Q: What does RPBE give for the (11-20) surface of TiRu2OsAl2 (P-3m1) (remark: on (11−20), next to Os, Ru and Ti)?
A: The RPBE energy of N₂ fragments coadsorbed on neighboring sites is -1.94 eV.

Q: What does r²SCAN+rVV10 give for Ca1 Sb1 Zr1 (No. 139)?
A: The modulus of rigidity is 36 GPa and the Young modulus is 89 GPa.

Task: estimate the r²SCAN result for Y2RuPd (P4/mmm).
Answer: crystallographic density D_x 7.83 g/cm³, energy above the lowest-energy combination of other phases -24 meV per atom, cohesive energy E_c 5.33 eV atom⁻¹ and DOS at the Fermi level 0.34 per eV per atom

Q: What does a search for hops corrected in HSE06 (with a learned potential, which alone relaxed some or all structures) give for Sr3Ir2O9 (R-3c) (remark: here with no correction for the supercell's size)?
A: The HSE06 migration barrier of interstitial Cu along the lowest-energy path is 0.38 eV.

Task: estimate the r²SCAN result for a neutral O vacancy in CoZrO4 (P2/c).
Answer: change in net magnetic moment per vacancy 2 Bohr magnetons

Q: What does r²SCAN+rVV10 give for CsTlCaSi4O10 (P-1) (remark: with most of the surface rearranged)?
A: The mean surface energy of the equilibrium morphology is 0.81 J m⁻², the Wulff area ratio A_{hkl}/A_total for the dominant form is 31 %, the degree of flatness of the equilibrium particle shape is 1.29, the elongation of the crystal's equilibrium form is 1.44, the ECS sphericity is 0.86 and the 5 nm particle formation energy is -2.759 eV atom⁻¹.

Task: estimate the r²SCAN result for As24 Co7 Mn1 (No. 148).
Answer: maximum local moment m_max 2.46 Bohr magnetons, saturation magnetization 0.04 T, magnitude of the spin polarisation P at the Fermi energy 98 % and energy of the lowest non-ferromagnetic order relative to the ferromagnetic state 6 meV per magnetic atom

Q: What does r²SCAN+rVV10 give for Br4 Pb1 Rb2 (No. 55)?
A: The cell volume per atom is 37.9 Å³/atom.

Task: estimate the HSE06 result for La1 O9 Ta2 V1 (No. 4).
Answer: computed bandgap 3.74 eV

Q: What does r²SCAN give for N1 Zr2 (No. 136)?
A: The magnetic moment is 0.00 μB per atom.

Q: What does r²SCAN+rVV10 give for Ba2 H6 Mg1 (No. 225)?
A: The compression modulus is 36 GPa.

Task: estimate the HSE06 result for Ca1 Mg15 O16 (No. 51).
Answer: formation enthalpy -2.78 eV atom⁻¹